## TlBH4 (P4/nmm)
an optimally tuned hybrid (PBE-based, with a spin-orbit correction) results
computed excess of the least direct gap over the band gap, by the optimally tuned hybrid: 1.50 eV

## Hf2TiCS2 (R-3m)
r2SCAN meta-GGA results
formation energy: -1.52 eV/atom

## La5Mg (R32, rhombohedral)
r2SCAN meta-GGA results
volume: 34.8 Å³/atom

## AlSbO4 (I41md)
DD-r²SCANH with spin-orbit coupling results
computed band gap: 4.90 eV

## BaUO2Br6 (P1, triclinic)
DFT (PBEsol) results
formation energy: -1.75 eV/atom

## WMoSe4 (P-6m2, hexagonal)
r2SCAN meta-GGA results
formation energy: -0.68 eV/atom

## LiGa2SbO6 (R3)
r2SCAN meta-GGA results
magnetic moment: 0.00 μB/atom

## CaZn (Pm-3m, cubic)
r2SCAN meta-GGA results
phonon-limited resistivity at 300 K along the best direction in r2SCAN: 14.16 μΩ cm
ratio of the highest to the lowest resistivity by direction in r2SCAN: 1
phonon-limited resistivity at 77 K by Ziman's formula in r2SCAN: 2.90 μΩ cm
rise of the phonon-limited resistivity with temperature at 300 K in r2SCAN: 0.35 % per K
Drude lifetime of the electrons at 300 K: 8.6 fs
plasma energy in r2SCAN: 6.32 eV